Computed values

Task: estimate the r²SCAN+rVV10 result for the F-decorated V_S near the interface between amorphous SiO₂ and monolayer MoS₂ (at a depth of 1.5 Å in single-layer MoS₂ from interface 1) (remark: one site in one model; not checked against measurements).
Answer: passivation reaction energy (negative if exothermic) exchanging atoms with F2 molecules (Fermi level at mid-gap of monolayer MoS2) -3.72 eV and passivation reaction energy (negative if exothermic) from HF, releasing 1/2 H2 (Fermi level at mid-gap of monolayer MoS2) -0.91 eV